First-principles data

DFT-r2SCAN run on BiAlO3 [I4/mcm, No. 140] finished: band gap pressure coefficient = 9.3 meV/GPa, theoretical volumetric deformation potential of the energy gap = -1.89 eV, theoretical V(∂Eg^dir/∂V) = -0.60 eV, bulk modulus = 203 GPa
DFT-r2SCAN run on CaHf4N6 [Cmcm, No. 63] finished: band gap pressure coefficient = -13.8 meV/GPa, theoretical volumetric deformation potential of the energy gap = 2.66 eV, theoretical V(∂Eg^dir/∂V) = 2.66 eV, bulk modulus = 193 GPa